gaseous Sn(OtBu)2, name: bis(tert-butoxo)tin | ωB97X-D3(BJ) | Hirshfeld charge of the tin atom 0.47 e | least positive Hirshfeld charge on one tert-butoxo ligand -0.26 e | most positive Hirshfeld charge on one tert-butoxo ligand -0.21 e
gaseous SnH(NH2)⁻, doublet, anion of: amidohydridotin | ωB97X-D3(BJ) | Hirshfeld charge of the tin atom -0.44 e | partial charge (Hirshfeld) of the lone H on central Sn -0.20 e | amido ligand charge (Hirshfeld) -0.36 e | Sn Hirshfeld spin population 0.89 | Hirshfeld spin population ρ_spin of the single-atom H substituent on the central Sn 0.03 | Hirshfeld spin on NH2 0.08
gaseous SnH2(NMe3)⁺, doublet, cation of: dihydrido(trimethylamine)tin | ωB97X-D3(BJ) | Hirshfeld charge of the tin atom 0.54 e | partial charge (Hirshfeld) per terminal H on the central Sn -0.04 e | Hirshfeld charge on the trimethylamine ligand 0.53 e | Sn Hirshfeld spin population 0.75 | Hirshfeld N_α − N_β for each terminal H on the central Sn 0.09 | Hirshfeld spin population on the trimethylamine ligand 0.08
gaseous SnCl3(OSiH3), name: trichloro(siloxo)tin | ωB97X-D3(BJ) | Hirshfeld charge of the tin atom 0.65 e | Hirshfeld charge on each Cl atom -0.14 e | Hirshfeld charge on the siloxo ligand -0.24 e
gaseous Sn(SiH3)⁺, singlet, cation of: (silyl)tin | ωB97X-D3(BJ) | Hirshfeld charge of the tin atom 0.85 e | q_Hirshfeld(SiH3) 0.15 e
gaseous SnMe(NH2)3⁺, doublet, cation of: triamido(methyl)tin | ωB97X-D3(BJ) | Hirshfeld charge of the tin atom 0.79 e | methyl ligand Hirshfeld charge q(Me) 0.06 e | lowest charge on any coordinated NH2 group from Hirshfeld population analysis -0.06 e | highest net Hirshfeld charge of any amide (NH2) ligand 0.14 e | Sn Hirshfeld spin population 0.01 | sum of Hirshfeld atomic spin populations over the methyl ligand 0.00
gaseous SnF4(SMe2)⁺, doublet, in loosely held pieces, cation of: (dimethyl sulfide)tetrafluorotin | ωB97X-D3(BJ) | Hirshfeld charge of the tin atom 1.01 e | lowest Hirshfeld (stockholder) charge at any one fluorine centre -0.26 e | maximum Hirshfeld partial charge among the F atoms -0.23 e | Sn Hirshfeld spin population 0.00 | lowest Hirshfeld atomic spin density among the F atoms 0.00 | maximum Hirshfeld spin population on a single F atom 0.02
gaseous SnCl3(NEtMe), name: trichloro(ethylmethylamido)tin | ωB97X-D3(BJ) | Hirshfeld charge of the tin atom 0.58 e | lowest Hirshfeld (stockholder) charge at any one chlorine centre -0.18 e | maximum Hirshfeld partial charge among the Cl atoms -0.17 e | Hirshfeld partial charge on the ethylmethylamino group -0.06 e
gaseous SnH2(NH3)⁻, doublet, in loosely held pieces, anion of: amminedihydridotin | ωB97X-D3(BJ) | Hirshfeld charge of the tin atom -0.53 e | Sn Hirshfeld spin population 0.93
gaseous SnH2Et2, name: diethyldihydridotin | ωB97X-D3(BJ) | Hirshfeld charge of the tin atom 0.40 e | partial charge (Hirshfeld) per terminal H on the central Sn -0.10 e | q_Hirshfeld per Et ligand -0.10 e
gaseous Sn(tBu)(NMe2)⁺, doublet, cation of: (tert-butyl)(dimethylamido)tin | ωB97X-D3(BJ) | Hirshfeld charge of the tin atom 0.59 e | q_Hirshfeld(tBu) 0.37 e | Hirshfeld charge of the dimethylamido group 0.04 e | Sn Hirshfeld spin population 0.34 | Hirshfeld spin population on the tert-butyl ligand 0.65 | Hirshfeld spin population on the dimethylamido ligand 0.01
gaseous SnCl3(OSiMe3), name: trichloro(trimethylsiloxo)tin | ωB97X-D3(BJ) | Hirshfeld charge of the tin atom 0.64 e | Hirshfeld charge on each Cl atom -0.15 e | Hirshfeld charge on the trimethylsiloxo ligand -0.19 e